- the reaction AlFI* → AlI* + F* on Al-terminated γ-TiAl(110): optB88-vdW//rev-vdW-DF2 (remark: this method puts whole depositions too far uphill) reaction energy relative to isolated adsorbed species, without coadsorbate interactions 0.35 eV
- o-HfO2 (No. 29), C_{O} center, ground-state structure at each charge state q: DFT-r2SCAN (remark: not checked against measurements) relaxation volume for q = +1, E_F at the VBM 3.5 Å3, relaxation volume for q = +1, E_F at the CBM 5.3 Å3
- the gas-phase ion-pair formation e⁻ + MoOCl(OMe) → MoO(OMe)⁺ + Cl⁻ + e⁻: r2SCAN-D4//ωB97X-D3(BJ) (remark: not checked against measurements) thermochemical threshold at 0 K 8.54 eV
- gaseous Ni(CO)3(SMe2), name: tricarbonyl(dimethyl sulfide)nickel: B2GP-PLYP-D3(BJ)//ωB97X-D3(BJ) (remark: not checked against measurements; the double hybrid and the other functionals disagree; spin-contaminated) adiabatic EA (anion relaxes to weakly associated fragments) -0.19 eV
- aqueous [Ce(C2H6O7P2)(H2O)7]²⁺, tricapped trigonal prismatic, singlet, ligand bound by 2 phosphoryl O, protonated at alcohol O and phosphoryl O ×2; ligand, in any protonation state: 1-hydroxyethane-1,1-diphosphonate: B3LYP-D4/C-PCM with no outer waters O–H bond length for the most positively charged H 0.974 angstrom, zero-point energy 733.3 kJ mol⁻¹, ligancy of Ce 9
- complexation reaction [Si(OH)4] + C9H7NO ⇌ [Si(C9H6NO)(OH)3] + H2O in aqueous medium, ligand, in any protonation state: 8-hydroxyquinolinate: ωB97M-V/SMD//B3LYP-D4 with 12 explicit outer waters (remark: not checked against measurements, and ωB97M-V/SMD's mean absolute error on binding constants is 1.8 log units) base-10 logarithm of the equilibrium constant at 25 °C -2.2, Δ_rG° at 25 °C 12.3 kJ mol⁻¹
- amorphous MoO3 with 4.1 OH per nm² (a model of molybdenum's native oxide), reaction Hacac → acac* + H* (by O-H scission; Hacac = acetylacetone (enol)), 1.46 nm² cell, gas at 10 Pa: transition-state theory on r2SCAN+rVV10 (remark: this method missed its lab check on sticking probabilities; a structure isn't fully relaxed; one patch of a glass that a learned potential made; the product can fall back, so it assumes a further step that takes 1 s; the product is barely a minimum; with estimated vibrations) log10 of the net turnover frequency in s⁻¹ at 150 °C, neglecting competing reactions -8.1, log10 of the net turnover frequency in s⁻¹ at 250 °C, neglecting competing reactions -9.3, log10 of the net turnover frequency in s⁻¹ at 350 °C, neglecting competing reactions -10.2, log10 of the net turnover frequency in s⁻¹ at 450 °C, neglecting competing reactions -10.7
- diamond cubic Si (Fd-3m), interstitial C, charge 0, atom: Si with 4 Si at 2.33 to 2.36 Å, 3.3 Å from the defect: HSE06 ΔSCF on r2SCAN geometries (remark: such values missed their lab check; one k-point can split like atoms by about 0.3 eV; the frozen core may make Si's shifts 10 to 20% too large) ΔBE(Si 2p) vs. defect-free bulk -0.25 eV
- hydroxylated α-cristobalite SiO2(101) (4.9 single silanols/nm²), aniline adsorbed, 1.63 nm² slab cell, gas phase at 10 Pa: transition-state theory on r2SCAN+rVV10 (remark: not checked against measurements) common logarithm of the fraction of sites occupied by the intact molecule at equilibrium at 250 °C, disregarding reactions -5.9
- Ru(EtCp)2 adsorbed on Ru(0001): r2SCAN+rVV10//rev-vdW-DF2 (remark: the same calculation in rev-vdW-DF2 missed its lab check) surface binding energy of the adsorbate, E_b (negative if bound) -1.83 eV, formation energy with Ru(s), CH4(g) and H2(g) as reference states 14.02 eV
- clean Mo(110) surface, surface Mo atom (bonded to 10 Mo, and to Mo and Cl of the adsorbate; level with the adsorbate-free surface's top heavy atom; one of 3 alike) beside the adsorbed product of the step MoCl4* → MoCl3* + Cl* (earlier: MoCl5 dissociates at its bond to Cl), surface coverage 0.89 nm⁻²: PBEsol ΔSCF on r2SCAN+rVV10 geometries (remark: its lab check passed, but had no case like this; the product may have lower forms) E_B(Mo 3d5/2) (E_F = 0, calibrated to one experimental line) 227.76 eV, Mo 3d5/2 binding energy shift relative to the substrate peak -0.14 eV
- amorphous Si3N4 film surface with NH2 and NH site densities of 4.3 and 4.3 nm⁻², respectively, reaction N-H* + WCl5 → N-WCl4* + HCl, 1.16 nm² slab cell, gas phase at 10 Pa: transition-state theory on rev-vdW-DF2//r2SCAN+rVV10 (remark: this method missed its lab check on sticking probabilities; its edge-sharing tetrahedra may be unusually reactive; one patch of a glass that a learned potential made; other bonds change too; the slab has a lower form) log10 of the back-reaction rate constant in s⁻¹ at 250 °C 5.6, log10 of the reactive sticking coefficient at 250 °C 0.0
- isolated neutral Lu–W atom pair, lowest potential curve found, separated-atom asymptote set to zero: scalar-relativistic ωB97M-V (remark: not checked against measurements) two-body interaction energy at 0.4 Å separation 9987.1 eV, two-body interaction energy at 0.45 Å separation 6952.2 eV, two-body interaction energy at 0.5 Å separation 4899.9 eV, two-body interaction energy at 0.6 Å separation 2499.0 eV, two-body interaction energy at 0.7 Å separation 1333.6 eV, two-body interaction energy at 0.8 Å separation 750.8 eV
- amorphous Ga-Zn oxide (Ga:Zn = 1:5), Zn atom (bonded to 4 O at 1.88 to 2.08 Å), defect-free, quenched sample 2: DFT-r2SCAN (remark: such values missed their lab check; a learned potential made the glass) C_Q(⁶⁷Zn) 31.0 MHz, asymmetry parameter η of the electric field gradient tensor 0.45
- sapphire (Al2O3), Cr_{Al} center, neutral defect with 3 unpaired electrons, concentration 1 × 10²⁰ cm⁻³: HSE06 (partly with r2SCAN force constants) + T-matrix and Boltzmann transport (remark: the same calculation in r2SCAN missed its lab check; leaves out scattering by the defect's spin or reorientation) lattice thermal conductivity perpendicular to the c axis at room temperature 34.9 W m⁻¹ K⁻¹, κ_ph(300 K) along c 36.4 W m⁻¹ K⁻¹
- AlN, S–vacancy pair moving on the N sublattice, path: the lowest for long-range travel within one plane, charge +2: DFT-HSE06 (remark: the pair may not be bound; a rival form or path lies close; not checked against measurements) migration volume (positive if pressure raises the barrier) 2.5 Å3, strain derivative of the migration barrier for biaxial strain in the (001) plane (tensile positive) -44 meV/%, smallest signed change in migration barrier per unit tensile strain over all orientations, uniaxial stress along [100] -73 meV/%, (∂E_m/∂ε)_max over orientations, uniaxial stress along [100], tension positive 97 meV/%
- amorphous mixed oxide of indium, gallium and zinc in the atomic proportions 1:1:2, O atom (neighbours Ga at 1.86 Å (which has 4 O), Zn at 2.02 Å (4 O), Zn at 2.10 Å (4 O), In at 2.34 Å (5 O); 2.66 Å from the defect) at interstitial H (charge -1; as H on metal; nearest metals Ga at 1.7 Å, In at 1.9 Å, Zn at 2.7 Å, In at 3.1 Å and Zn at 3.2 Å): LAK ΔSCF on r2SCAN geometries (remark: not checked against measurements; a learned potential made the glass; usually not the lowest form at this charge; without the cell's charged background, about 0.2 eV higher per unit of positive charge) E_B(O 1s) − ⟨E_B(O 1s, defect-free film)⟩ 0.45 eV
- CO2 adsorption on TiN(111) carrying a complete O overlayer in the positions of the next N plane, molecularly adsorbed at 1.08 per nm²: r2SCAN+rVV10 (remark: an idealized termination) adsorption-induced deformation energy of the surface 0.00 eV, deformation energy of the adsorbate 0.00 eV, adsorbate-slab interaction energy, excluding deformation energies -0.21 eV, non-local van der Waals contribution to the adsorption energy -0.14 eV, ΔE_ZPE on adsorption 0.01 eV, highest-frequency harmonic mode of the adsorbate 2405 cm-1
- gas-phase ion-pair formation e⁻ + Si(OH)3(OEt) → Si(OH)2(OEt)⁺ + OH⁻ + e⁻: CCSD(T)//ωB97X-D3(BJ) (remark: not checked against measurements) thermochemical threshold at 0 K 10.50 eV
- A-La2O3, Rh_{La} center: r2SCAN with HSE06 band edges (remark: less sure for a partly filled d or f shell; r2SCAN misplaces the host's 4f levels; the host's gap may be too narrow) E(2-/4-) - E_VBM 4.13 eV, E_CBM - E(2-/4-) 1.15 eV
- gas-phase reaction CH3CH2OH + SiCl(OSiH3)3 → HCl + Si(OSiH3)3(OCH2CH3), second reactant: a molecular model of a chloride; surface modeled: silica: transition-state theory with Eckart tunneling on PBE0-D3(BJ)//ωB97X-D3(BJ) (remark: not checked against measurements) log₁₀[k_∞(100 °C)/(cm³ molec⁻¹ s⁻¹)] -24.2, log₁₀[k_∞(200 °C)/(cm³ molec⁻¹ s⁻¹)] -22.6, log₁₀[k_∞(300 °C)/(cm³ molec⁻¹ s⁻¹)] -21.6, log₁₀[k_∞(400 °C)/(cm³ molec⁻¹ s⁻¹)] -20.8
- clean Si(001)-(2×1) surface, ε_xx = ε_yy = +1.5%, reaction Sb (second layer) + Si (top layer) → Sb (top layer) + Si (second layer) (direct exchange between the top two layers; the two bonded atoms swap places directly, with no adatom or vacancy to help), lateral cell area of 2.44 nm²: RPBE//r2SCAN+rVV10 (remark: not checked against measurements; a bare dimer is flat rather than buckled in some state; a structure isn't fully relaxed; its electronic state is in doubt; on this stretched face a flat dimer may be lower) reverse activation barrier with an intermediate as starting state 1.78 eV
- bare (010) surface of NiSi (space group Pnma, b < a and b < c), surface Si atom (bonded to 4 Ni, and to S of the adsorbate; level with the adsorbate-free surface's top heavy atom) beside reacted MeSH (split into CH3S (on Si) and H (on Si)), surface coverage 0.89 nm⁻²: PBEsol ΔSCF on r2SCAN+rVV10 geometries (remark: its lab check passed, but had no case like this; the thin slab distorts; the surface is metastable, as it has a lower form; other products may be lower) E_B(Si 2p3/2) (E_F = 0, calibrated to one experimental line) 99.66 eV, Si 2p3/2 binding energy shift relative to the substrate peak -0.11 eV
- clean Ir(111) surface, Cl atom (bonded to 3 Ir of the surface; one of 2 alike) of the adsorbed product of the step SiH2Cl* → SiH2* + Cl* (earlier: SiH2Cl2 dissociates at its bond to Cl), surface coverage 0.98 nm⁻²: r2SCAN ΔSCF on r2SCAN+rVV10 geometries (remark: not checked against measurements; one H had left the Si atom beforehand, which the equation doesn't show; the product may have lower forms) Cl 2p3/2 XPS chemical shift referenced to Cl bonded to Si in the free SiH2Cl2 molecule after addition of the adsorbate-free surface's work function -2.25 eV, Cl 2p3/2 XPS shift due to initial-state effects, relative to Si-bound Cl in SiH2Cl2 vapor, after adding the work function of the surface without adsorbate 1.62 eV, Cl 2p3/2 BE shift due to final-state effects, referenced to Cl bound to Si in SiH2Cl2 vapor (WF of the adsorbate-free surface added to the BE) -3.87 eV
- gaseous InC9F6H16NO2 in the saturated vapor over solid In2(C7H10F6NO2)2(Me)4 (C7H10F6NO2 has SMILES COCCNCC([O-])(C(F)(F)F)C(F)(F)F), molecular crystal, space group P21/c, 2 formula units per primitive cell: PBE0-D4//rev-vdW-DF2 (remark: the same calculation in rev-vdW-DF2 missed its lab check on differences between like compounds; melting and decomposition are ignored; this method overstates metal-organics' vapor pressures, on average over tenfold) mole fraction at T(P_vap = 1 Torr) 0.92
- amorphous mixed oxide of indium, gallium and zinc in the atomic proportions 3:1:2, In atom (bonded to 6 O; 2.62 Å from the defect) at interstitial H (charge -1; as H on metal; nearest metals Zn at 1.7 Å, Ga at 1.8 Å, In at 2.6 Å, Ga at 3.2 Å and Zn at 3.2 Å): HSE06 on r2SCAN geometries (remark: such values missed their lab check, which had only other elements; a learned potential made the glass; usually not the lowest form at this charge) C_Q(¹¹⁵In) -204 MHz
- Ru2Al3 (I4/mmm), F migration by the interstitial mechanism, at the highest saddle for diffusion within the (001) plane, F next to 2 Al: DFT-r2SCAN Bader charge on F -1.02 e, fluorine atomic volume V from Bader partitioning 9.1 Å3
- amorphous oxide of In and Zn in the atomic ratio 1:3, Zn atom (bonded to 4 O; 3.51 Å from the defect) at an O vacancy (charge +2; the missing O was bonded to 2 In and 2 Zn; nearest metals In at 2.2 Å, Zn at 2.5 Å, Zn at 2.5 Å, In at 2.7 Å and In at 3.2 Å): LAK on r2SCAN geometries (remark: such values missed their lab check; a learned potential made the glass) C_Q(⁶⁷Zn) 21.1 MHz
- H-passivated Si0.5Ge0.5(100)-2×1 (one H on every dimer atom) after an uptake of 2.4 HCl/nm², recoil ejection of GeH2 from the surface, single trajectory, recoil energy 5.174 eV, whole GeH2 group kicked along the outward surface normal, 2 Ge–Ge bonds to the surface, group's Ge atom 3.11 Å below the topmost atom, 1.22 nm² cell, 0 K: r2SCAN molecular dynamics net rise of the GeH2 over the first 16.19 fs 0.57 angstrom, net rise of the GeH2 over the first 31.59 fs 1.03 angstrom, net rise of the GeH2 over the first 53.59 fs 1.52 angstrom, net rise of the GeH2 over the first 91.53 fs 2.01 angstrom, net rise of the GeH2 over the first 146.98 fs 2.51 angstrom, net rise of the GeH2 over the first 196.54 fs 3.01 angstrom
- tetragonal MoSi2(112) slab with one atom of its terminating Si plane replaced by Cu: r2SCAN+rVV10 on rescaled rev-vdW-DF2 geometries (remark: the same calculation in rev-vdW-DF2 missed its lab check on pure metals; metastable, as the impurity lies lower away from the site) E_sub (Cu replacing Si, solid Cu and Si as references) 0.85 eV, energy change on moving the impurity to this site from an equivalent site 4.4 Å below the surface -0.94 eV
- monoclinic (P21/c) ZrO2 supercell with 6.25 La atoms per 100 cation sites and 1.56 compensating vacancies per 100 O sites, with the dopants filling consecutive cation planes stacked along [001] of the polar phase, fully relaxed Zr30La2O63 supercell: DFT-PBEsol (remark: not checked against measurements) relative energy with respect to the ferroelectric Pca2_1 phase -24.7 meV per formula unit
- Ca and Nb co-doped wurtzite GaN (33.3% and 16.7% of cation sites, respectively), zero external stress, random alloy modelled by one Ga24Ca16Nb8N48 SQS, no domain walls: DFT-r2SCAN (remark: not checked against measurements) C11 146 GPa, C12 76 GPa, C13 67 GPa, C33 99 GPa, C44 43 GPa